compound  symmetry  case  functional  bulk modulus K [GPa]
Hf5Ru4Co  P4/mmm  -  MACE-MPA-0 (machine-learned potential)  182
cubic Cu₃BeTe₄  P4̄3m, no. 215  -  DFT-PBEsol  64
cubic CuCa  Pm3̄m, no. 221  -  DFT-PBEsol  43
tetragonal V₂Hf₃C₃N₂  I4/mmm, no. 139  -  SevenNet-0 (machine-learned potential)  246
tetragonal V₅Ta₄  I4/mmm, no. 139  -  PET-OMAD-S (machine-learned potential)  171
orthorhombic CuCo₆Ti₅  Immm, no. 71  -  MACE-MPA-0 (machine-learned potential)  176
rhombohedral Mo₂V₃Hf₂  R3̄m, no. 166  -  MACE-MPA-0 (machine-learned potential)  149
tetragonal Pb₂PtLaSi  I4mm, no. 107  -  HISS  84
monoclinic CdLi₂SiSe₃Te  Cm, no. 8  at 0.5 gigapascals  DFT-PBEsol  38
InGa2B2P5  R3m  -  MACE-MPA-0 (machine-learned potential)  84
rhombohedral Ir₃Ti₄  R3̄, no. 148  -  PET-OMat-S (machine-learned potential)  193
orthorhombic RhPt₃Nb₄  Pmmm, no. 47  -  PET-OMat-S (machine-learned potential)  218
monoclinic Ti₃Nb₂Si₄  P2₁/c, no. 14  -  PET-OMAD-S (machine-learned potential)  158
orthorhombic Cu₂K₄PSb  Amm2, no. 38  -  DFT-r2SCAN  23
orthorhombic Al₄InP₂As₃  Imm2, no. 44  -  PET-MAD-S 1.6 (machine-learned potential)  68
rhombohedral InPdPt₂Mg₄  R3̄m, no. 166  lattice fixed to that of Mg₄Pt₂PdAg  PET-OMat-S (machine-learned potential)  110